Simulation summary

ScBC [P63/mmc], (11-20) surface, 4.4 Å film
functional: DFT (PBEsol)
surface energy: 2.52 J/m2

Na$_{2}$Mg$_{2}$SbAs [Pmma], (110) surface plane, 9.0 Å film
functional: r2SCAN meta-GGA
remark: doubtful: it includes the strain energy of another functional's geometry
surface energy: 0.58 J/m2

RuNiSi$_{2}$ [P2$_{1}$], (001) surface plane, 4.6 Å film
functional: DFT-LDA
remark: doubtful: it includes the strain energy of another functional's geometry
surface energy: 2.17 J/m2

KHg$_{2}$ [Imma], (110) surface plane, 10.8 Å film
functional: DFT-LDA
remark: doubtful: it includes the strain energy of another functional's geometry
surface energy: 0.43 J/m2